DFT results

Calculations on potassium hexabromoselenate (Fm-3m, cubic) (+1% uniaxial strain along [110], other dimensions held) with PBE0 yield a theoretical band gap of 3.13 eV.

With optB88-vdW, we obtain for ordered Zr0.5Ti0.5NI (Pmm2, orthorhombic) (-2.4% uniaxial strain along [100]) an energy relative to the unstrained cell of 6.266 meV/atom and a uniaxial stress, positive in tension of -3.652 GPa.